At the DFT-HSE06 level, V_O + N near the interface of a-Al₂O₃ on a-In₃GaZn₂O₈ (2.6 Å into the a-In₃GaZn₂O₈ from interface 1) (remark: one site in one model; the glass itself may hold the carrier; includes a wider rearrangement of the stack; this method missed its lab check) shows a (+2/0) charge transition level above the VBM of amorphous In₃GaZn₂O₈ of 1.58 eV and a (+2/-1) charge transition level above the VBM of amorphous In₃GaZn₂O₈ of 1.55 eV.
According to DFT-HSE06, an O-vacancy complex with 2 N in place of 2 neighboring O, near the interface between amorphous HfO₂ and the amorphous In₃GaZn₂O₈ beneath it (0.5 Å into the a-In₃GaZn₂O₈ from interface 1) (remark: one site in one model; a metastable level; the glass itself may hold the carrier; this method missed its lab check) has a (+1/0) charge transition level above the VBM of amorphous In₃GaZn₂O₈ of 1.46 eV and a (-1/-2) charge transition level above the VBM of amorphous In₃GaZn₂O₈ of 2.14 eV.